Calculated properties

r2SCAN+rVV10 predicts that an O vacancy near the interface of amorphous HfO2 on monolayer WSe2 (5.0 Å into the amorphous HfO2 from interface 2, at a site bonded to 3 Hf) (remark: one site in one model; one charge is only metastable; the same calculation in HSE06 missed its lab check) has a thermodynamic charge transition level ε(+1/0) relative to the valence band maximum of monolayer WSe2 of 1.48 eV.

HISS predicts that an O dangling bond (backed by one Al) near the interface of amorphous Al2O3 on monolayer WSe2 (1.2 Å into the amorphous Al2O3 from interface 2) (remark: one site in one model; one charge is only metastable; the defect moves or rebonds away from this site; the same calculation in HSE06 missed its lab check) has a thermodynamic charge transition level ε(0/-1) relative to the valence band maximum of monolayer WSe2 of -1.28 eV.